Simulation summary

a-Si4O5N2, one H2 molecule, static, min.-energy site, 1 cell, d(center–nearest atom) = 2.76 Å in pristine glass, min. contact d(H···O) = 2.45 Å; r²SCAN+rVV10 (remark: a learned potential made the glass); largest harmonic wavenumber of the guest species with the host immobilized: 4350 cm-1; 2nd largest harmonic wavenumber of the guest species with the host immobilized: 400 cm-1; 3rd highest harmonic normal-mode frequency of the gas species with the glass network fixed: 350 cm-1; guest harm. vib. freq. (4th highest, glass fixed): 300 cm-1; guest harm. vib. freq. (5th highest, glass fixed): 280 cm-1